First-principles data

TPSS run on Nb2SiN [P4/mmm] finished: density of electronic states g(E) within roughly 0.2 eV on either side of the Fermi level = 0.614 states/eV per atom, average vF = 5.460 10⁵ m/s